DFT results

Formula & System & Theory & Remark & Result \\
\hline
a free-standing (100) film of 6 cation layers cut from rutile (P42/mnm) GeO2 & 2×2 cell, with 3 HF taken up on each face per 51 Å² cell & r2SCAN+rVV10 & not checked against measurements; sensitive to the arrangement of H & mean bond length in cation plane 1 from the higher-E_vac surface 1.864 Å; mean bond length in cation plane 2 from the higher-E_vac surface 1.885 Å; mean bond length in cation plane 3 from the higher-E_vac surface 1.886 Å; mean bond length in cation plane 4 from the higher-E_vac surface 1.886 Å; mean bond length in cation plane 5 from the higher-E_vac surface 1.885 Å; mean bond length in cation plane 6 from the higher-E_vac surface 1.864 Å \\
vacuum-separated ZrO₂ (011) slab containing 10 cation planes and constructed from the non-centrosymmetric orthorhombic structure (space group Pca2_1) & polar along c, both faces bare & r2SCAN+rVV10 & not checked against measurements; it may have no barrier to the lower form; only metastable & mean cation–anion bond length in cation layer 1 (numbered from the positively polarized face) 2.040 Å; mean cation–anion bond length in cation layer 2 (numbered from the positively polarized face) 2.132 Å; mean cation–anion bond length in cation layer 3 (numbered from the positively polarized face) 2.137 Å; mean cation–anion bond length in cation layer 4 (numbered from the positively polarized face) 2.139 Å; mean cation–anion bond length in cation layer 5 (numbered from the positively polarized face) 2.133 Å; mean cation–anion bond length in cation layer 6 (numbered from the positively polarized face) 2.133 Å \\
a free-standing (110) film of 10 cation layers cut from rock salt (Fm-3m) ZnO & 2×2 cell, with 3 HF taken up on each face per 51 Å² cell & r2SCAN+rVV10 & not checked against measurements & mean bond length in cation plane 1 from each surface, averaged over both sides 1.996 Å; mean bond length in cation plane 2 from each surface, averaged over both sides 2.107 Å; mean bond length in cation plane 3 from each surface, averaged over both sides 2.127 Å; mean bond length in cation plane 4 from each surface, averaged over both sides 2.128 Å; mean bond length in cation plane 5 from each surface, averaged over both sides 2.130 Å \\
slab model of the orthorhombic Pbcn Hf₀.₅Zr₀.₅O₂ (100) surface (free-standing, 6 cation layers) & top and bottom each with 1 replacement(s) of one O by 2 F per 30 Å² cell, alternating atomic layers of Hf and Zr, (hkl) in the 4.9 × 5.7 × 5.2 Å setting & r2SCAN+rVV10 & not checked against measurements & mean bond length in cation plane 1 from each surface, averaged over both sides 2.040 Å; mean bond length in cation plane 2 from each surface, averaged over both sides 2.089 Å; mean bond length in cation plane 3 from each surface, averaged over both sides 2.089 Å \\